Simulation summary

crystal	method	result
gas-phase reaction Te(iPr)2 + HF → Te(iPr)F + C3H8	PBE0-D3(BJ)	magnitude of the imaginary vibrational frequency at the first-order saddle point 886 cm^-1; transition-state F-H bond length (bond being broken) 1.362 angstrom; transition-state Te-C bond length (bond being broken) 2.582 angstrom; transition-state C-H bond length (bond being formed) 1.256 angstrom; transition-state Te-F bond length (bond being formed) 2.281 angstrom
gas-phase reaction Ta(iPr)Cl4 → TaHCl4 + propene	PBE0-D3(BJ)	magnitude of the imaginary vibrational frequency at the first-order saddle point 344 cm^-1; transition-state C-H bond length (bond being broken) 1.692 angstrom; transition-state Ta-C bond length (bond being broken) 2.545 angstrom; transition-state Ta-H bond length (bond being formed) 1.770 angstrom
gas-phase reaction Zr(NEtMe)4 + H2O → Zr(NEtMe)3(OH) + HNEtMe	PBE0-D3(BJ)	magnitude of the imaginary vibrational frequency at the first-order saddle point 400 cm^-1; transition-state O-H bond length (bond being broken) 1.094 angstrom; transition-state Zr-N bond length (bond being broken) 2.235 angstrom; transition-state N-H bond length (bond being formed) 1.461 angstrom; transition-state Zr-O bond length (bond being formed) 2.372 angstrom
the gas-phase reaction SiHMe(OEt)2 → Si(OEt)2 + CH4	PBE0-D3(BJ)	magnitude of the imaginary vibrational frequency at the first-order saddle point 1379 cm^-1; transition-state Si-H bond length (bond being broken) 1.495 angstrom; transition-state Si-C bond length (bond being broken) 2.176 angstrom; transition-state C-H bond length (bond being formed) 1.583 angstrom
gas-phase reaction BMe2(OEt) → BHMe2 + MeCHO	PBE0-D3(BJ)	magnitude of the imaginary vibrational frequency at the first-order saddle point 245 cm^-1; transition-state C-H bond length (bond being broken) 2.030 angstrom; transition-state B-O bond length (bond being broken) 1.914 angstrom; transition-state B-H bond length (bond being formed) 1.235 angstrom
gas-phase reaction Rh(allyl)(C2H4)2 + H2 → RhH(C2H4)2 + propene	PBE0-D3(BJ)	magnitude of the imaginary vibrational frequency at the first-order saddle point 652 cm^-1; r_TS(H-H, breaking) 1.712 angstrom; transition-state Rh-C bond length (bond being broken) 2.223 angstrom; transition-state C-H bond length (bond being formed) 1.817 angstrom; transition-state Rh-H bond length (bond being formed) 1.554 angstrom
gas-phase reaction TaF4(OiPr) → TaHF4 + Me2CO	ωB97M-V	magnitude of the imaginary vibrational frequency at the first-order saddle point 144 cm^-1; transition-state C-H bond length (bond being broken) 2.031 angstrom; transition-state Ta-O bond length (bond being broken) 2.148 angstrom; transition-state Ta-H bond length (bond being formed) 1.820 angstrom
the gas-phase reaction TiCpH(NMe2)2 → TiCp(NMe2) + HNMe2	PBE0-D3(BJ)	magnitude of the imaginary vibrational frequency at the first-order saddle point 1338 cm^-1; transition-state Ti-H bond length (bond being broken) 1.796 angstrom; transition-state Ti-N bond length (bond being broken) 2.016 angstrom; transition-state N-H bond length (bond being formed) 1.350 angstrom
gas-phase reaction MoH6 + NH3 → MoH5(NH2) + H2	PBE0-D3(BJ)	magnitude of the imaginary vibrational frequency at the first-order saddle point 1037 cm^-1; transition-state N-H bond length (bond being broken) 1.460 angstrom; transition-state Mo-H bond length (bond being broken) 1.760 angstrom; internuclear distance of the partially formed H-H bond in the activated complex 1.004 angstrom; transition-state Mo-N bond length (bond being formed) 2.088 angstrom
gas-phase reaction WH6 + H2O → WH5(OH) + H2	PBE0-D3(BJ)	magnitude of the imaginary vibrational frequency at the first-order saddle point 1194 cm^-1; transition-state O-H bond length (bond being broken) 1.268 angstrom; transition-state W-H bond length (bond being broken) 1.806 angstrom; internuclear distance of the partially formed H-H bond in the activated complex 1.046 angstrom; transition-state W-O bond length (bond being formed) 2.081 angstrom
gas-phase reaction TiHCl3 → TiCl2 + HCl	PBE0-D3(BJ)	magnitude of the imaginary vibrational frequency at the first-order saddle point 427 cm^-1; transition-state Ti-H bond length (bond being broken) 2.401 angstrom; transition-state Ti-Cl bond length (bond being broken) 2.495 angstrom; transition-state Cl-H bond length (bond being formed) 1.321 angstrom
gas-phase reaction SiF4 + NH3 → SiF3(NH2) + HF	PBE0-D3(BJ)	magnitude of the imaginary vibrational frequency at the first-order saddle point 741 cm^-1; transition-state N-H bond length (bond being broken) 1.279 angstrom; transition-state Si-F bond length (bond being broken) 2.072 angstrom; transition-state F-H bond length (bond being formed) 1.140 angstrom; transition-state Si-N bond length (bond being formed) 1.799 angstrom